{"compound": "reaction Pt(CH3)2(cod)* + O* → Pt(CH2)(CH3)(cod)* + OH* on Pt(111)", "system": "cod: 1,5-cyclooctadiene", "method": "harmonic transition-state theory on optB88-vdW//rev-vdW-DF2", "remark": "the same calculation in rev-vdW-DF2 missed its lab check on barriers; an adsorbate's ring lies on the surface, and has nearly left its metal; a lower path, on which other bonds change too, may exist; a much lower path may exist", "log10 of the backward rate constant in s⁻¹ (300 °C, per site at unit coverages)": -0.1}
{"compound": "step in which adsorbed cyclo[C(CH3)(NCH3)N(CH3)SiH2] gives up H to the mixed Ni/Si-terminated NiSi(010) surface (axes b < a < c), leaving cyclo[C(CH3)(NCH3)N(CH3)SiH]*", "method": "harmonic transition-state theory on RPBE//rev-vdW-DF2", "remark": "no saddle, as the path falls straight to the products", "log10 of the backward rate constant in s⁻¹ (300 °C, per site at unit coverages)": 7.6}
{"compound": "H transfer to the surface (SiH2Cl2* → SiHCl2* + H*) on the Si-terminated Mo3Si(110) slab with a preadsorbed Br layer of 7.4 atoms nm⁻²", "system": "1.35 nm² cell", "method": "harmonic transition-state theory on RPBE//rev-vdW-DF2", "remark": "an adsorbed state may be short-lived; the saddle has no imaginary mode on a rigid slab; the layer rearranges into a higher form than its reference, and a lower one may exist", "log10 of the backward rate constant in s⁻¹ (300 °C, per site at unit coverages)": 10.9}
{"compound": "dissociation of adsorbed NH3 to adsorbed NH2 and H on Mo(110) with 2.3 preadsorbed acetylacetonate ligands per nm²", "system": "1.75 nm² cell, acac: acetylacetonate", "method": "harmonic transition-state theory on r2SCAN+rVV10//rev-vdW-DF2", "remark": "the same calculation in rev-vdW-DF2 missed its lab check on clean surfaces' barriers; the layer rearranges into a lower form than its reference; the layer has a lower arrangement that the search missed", "log10 of the backward rate constant in s⁻¹ (300 °C, per site at unit coverages)": -0.4}
{"compound": "reaction OH* → H* + O* on Si-terminated IrSi(011) (axes b < a < c) precovered with 15.3 Si per nm²", "system": "1.57 nm² cell", "method": "harmonic transition-state theory on r2SCAN+rVV10//rev-vdW-DF2", "remark": "the same calculation in rev-vdW-DF2 missed its lab check on clean surfaces' barriers; the surface itself rearranges; the barrier may be too high, as the path starts above the reactants' lowest state; the layer is metastable", "log10 of the backward rate constant in s⁻¹ (300 °C, per site at unit coverages)": -1.9}
{"compound": "cleavage of adsorbed SiHCl3 to adsorbed SiHCl2 plus adsorbed Cl on Ru/Si-terminated CsCl-type RuSi(110) precovered to 6.2 CO per nm²", "system": "0.97 nm² cell", "method": "harmonic transition-state theory on r2SCAN+rVV10//rev-vdW-DF2", "remark": "the same calculation in rev-vdW-DF2 missed its lab check on clean surfaces' barriers; the surface itself rearranges; DFT didn't follow the whole path", "log10 of the backward rate constant in s⁻¹ (300 °C, per site at unit coverages)": -5.1}
{"compound": "reaction MoCp2* → Mo(cyclo[CCHCHCHCH])(Cp)* + H* on Si-terminated hexagonal MoSi2(10-11)", "method": "harmonic transition-state theory on optB88-vdW//rev-vdW-DF2", "remark": "the same calculation in rev-vdW-DF2 missed its lab check on barriers; a lower path, on which other bonds change too, may exist; a much lower path may exist", "log10 of the backward rate constant in s⁻¹ (300 °C, per site at unit coverages)": -2.9}
{"compound": "the reaction Ru(C2H5)Cp(CO)2* → Ru(cyclo[CCHCHCHCH])(C2H5)(CO)2* + H* on Ru(10-15)", "method": "harmonic transition-state theory on r2SCAN+rVV10//rev-vdW-DF2", "remark": "the same calculation in rev-vdW-DF2 missed its lab check on barriers; an adsorbate's ring lies on the surface, and has nearly left its metal", "log10 of the backward rate constant in s⁻¹ (300 °C, per site at unit coverages)": -7.3}